## calcium-doped tetragonal Hf0.5Zr0.5O2 (P42/nmc), 3.12% of cation sites, with O vacancies on 1.56% (compensating) plus 3.12% (uncompensated) of O sites, stress-free, Zr16Hf15CaO61 SQS supercell, one configuration
r2SCAN+rVV10 results
effective coordination number of O: 3.4
average first-shell bond length of O: 2.146 Å

## Mn at the coincidence interface of Rh(111) with O-terminated α-quartz SiO2(0001), substituting for Rh 1.0 Å from the interface plane, one solute atom per 0.81 nm², matched at 13:4 surface cells, rotated by 13.9°, SiO2 strained by -1.5% and -1.5%
r2SCAN meta-GGA results
remark: not checked against measurements; an idealized interface, with no sites tried inside the SiO2
solute segregation energy, referenced to a substitutional site in bulk Rh (negative values favour segregation): -0.89 eV

## lithium metatantalate (space group R3c, rhombohedral), LiNbO3-type phase, under pure shear stress on (0001) along [1-100]
r2SCAN meta-GGA results
strain normal to the shear plane at 15.8% shear strain: 2.1 %
strain normal to the shear plane at 17.5% shear strain: 2.6 %

## H3O⁺-assisted cleavage of the Si-O bond in the HSQ model cluster SiH2(OSiH3)-OSiH3 by aqueous HF, associative reaction path, 1 M etchant as a preformed complex, 3 added explicit waters
ωB97M-V/SMD//B3LYP-D4 results
remark: this method missed its lab check
electronic part (gas phase) of the Gibbs activation barrier at 25 °C: -21.9 kJ mol⁻¹
ΔΔG‡_solv (continuum model, 25 °C): 19.6 kJ mol⁻¹
zero-point energy contribution to the Gibbs free energy of activation at 25 °C: 10.1 kJ mol⁻¹
ΔH_therm contribution to ΔG‡(25 °C): -2.2 kJ mol⁻¹
activation entropy term −TΔS‡ at 25 °C: 60.1 kJ mol⁻¹

## interstitial H in amorphous InGaZnO4 (cooled at 270 K/ps), 168-atom sample no. 2
DD-PBE0 results
remark: a learned potential made the glass; the activation energy is too high, to judge by measurements
effective long-range hopping barrier with the deepest site as energy zero, charge +1: 1.42 eV

## t-Hf0.5Zr0.5O2 (110) slab in vacuum (P42/nmc, 6 cation layers), Miller indices referred to a 3.6 × 3.6 × 5.2 Å cell, alternating Hf and Zr planes, 1 HF adsorbed per 26 Å² cell on each surface
r2SCAN on r2SCAN+rVV10 geometries results
remark: not checked against measurements; it may have no barrier to the lower form; sensitive to the arrangement of H; only metastable
unsigned vacuum potential jump ΔV_vac between opposite faces: 0.01 eV

## amorphous solid Ru65C35, static configuration from a melt quench
PBEsol + Kubo-Greenwood results
remark: the same calculation in r2SCAN missed its lab check on glasses; some light atoms bonded to each other; not fully relaxed; a learned potential made the glass
resistivity at 0 K: 131 uOhm cm

## Ni adsorbed on free-standing single-layer InSe
HSE06 hybrid DFT results
remark: the same atoms are lower as another defect; such values missed their lab check
ε(+/0) − E_v: 1.68 eV
E_c − ε(+/0): 0.59 eV
ε(+1/0) vs. vacuum: -4.75 eV
ε(0/-) − E_v: 2.02 eV
E_c − ε(0/-): 0.25 eV
ε(0/-1) vs. vacuum: -4.41 eV

## gas-phase reaction SeEt2 → SeHEt + C2H4
CCSD(T)//PBE0-D3(BJ) results
remark: not checked against measurements
one-step activation enthalpy at 298 K: 250.6 kJ mol⁻¹

## 1T-HfS2 (space group P-3m1), interstitial Mo
r2SCAN+rVV10 with HSE06 band edges results
remark: a lower state may be missing; such peaks were too low in GaN
photoluminescence peak energy for radiative recombination of a conduction-band electron with the defect in charge state +3: 0.72 eV

## Ru in place of one Si atom 2.7 Å below the Si-terminated hexagonal MoSi2(10-11) surface
BEEF-vdW on rescaled rev-vdW-DF2 geometries results
remark: the same calculation in rev-vdW-DF2 missed its lab check on pure metals
E_f(Ru_Si) with respect to solid Ru and Si: 1.46 eV
E_seg (vs. equivalent site 4.5 Å deep, negative when this site is preferred): -0.65 eV

## transition state of the gas-phase reaction CoCp(CO)2 + SiH(NH2)3 → CoH(CO)2 + Si(NH2)3(cyclo[CHCHCHCHCH]), singlet path; second reactant: a molecular model of a hydride on nitride; surface modeled: silicon nitride
ωB97X-D3(BJ) results
remark: another of the model's groups binds in the highest saddle, which may lie too low
unsigned imaginary frequency ν_i: 84 1/cm
Co–Si distance for the extra bond between the two reactants: 2.45 Å
Co-Si Mayer bond order (extra bond between the reactants): 0.38
C–H distance for the extra bond between the two reactants: 1.85 Å
C-H Mayer bond order (extra bond between the reactants): 0.17
Hirshfeld charge of the first reactant fragment: -0.04 e